Computed values

LuAuSi (F-43m) by DFT (r2SCAN) → magnetic moment 0.00 μB per atom
CaGa2Te2S2 (R-3m) by DFT (r2SCAN) → calculated Kane energy of the transition across the least direct gap 6.54 eV
Ti2SeS3 (C2/m) by r2SCAN with spin-orbit coupling → band gap by r2SCAN with spin-orbit coupling 0.00 eV
Ag2Co2In(PO4)3 (C2/c) by r2SCAN+U → formation energy -1.95 eV per atom
MgHfTeO6 (P312) by hybrid DFT (HSE06) → calculated least direct gap 5.28 eV, density 6.99 g/cm³, energy above competing phases 13 meV/atom
Bi4CuSnIr7Se11 (11-20) (R3) by r2SCAN+rVV10 (remark: may be polar) → surface energy 1.22 J/m²
double perovskite Sr2AlNbO6 by DD-r2SCANH with spin-orbit coupling → calculated band gap 5.45 eV
SrTa3O8 (Cmmm) by DFT (r2SCAN) → volume 12.8 Å³ per atom
Tc4Os4CN (P-6m2) by DFT (r2SCAN) → density 15.90 g/cm³, energy above competing phases 24 meV/atom, cohesive energy 7.09 eV/atom, states at Fermi level 0.45 per eV per atom
In2GaAsS3 (P3m1) by r2SCAN with independent particles and HSE06's gap → spread of the onset of absorption between polarisations 0.16 eV, electronic permittivity by independent particles 7.48, limiting solar efficiency of a film 500 nm thick 22.9 %, absorption coefficient at 589 nm 2.19 per μm
VS (Cmcm) by hybrid DFT (HSE06) → calculated least direct gap 2.43 eV
KNaAl2Sb8 (P21/m) by Boltzmann equation in r2SCAN+rVV10 → share of the lattice thermal conductivity that is tunnelling between modes at 300 K by the Boltzmann equation in r2SCAN 11.24 %, ratio of the best direction's lattice thermal conductivity to the worst's at 300 K by the Boltzmann equation in r2SCAN 3.98, lattice thermal conductivity in its worst direction at 300 K by the Boltzmann equation in r2SCAN 0.49 W/(m K), mean width of the phonons, as a share of their frequency, at 300 K by the Boltzmann equation in r2SCAN 2.80 %, mean lattice thermal conductivity at 300 K by the Boltzmann equation in r2SCAN 0.98 W/(m K)
AlSbO4 (Cmm2) by DFT (r2SCAN) → bulk modulus 225 GPa
Zn3GaAl4 (R3m) by DFT (r2SCAN) → shear modulus 22 GPa, Young's modulus 61 GPa
Ti3Ag5Au2C2 (P-3m1) by DFT (r2SCAN) → calculated band gap 0.00 eV
YAsO3 (P2_1/c) by hybrid DFT (HSE06) → calculated least direct gap 5.23 eV, calculated band gap with spin-orbit coupling 5.14 eV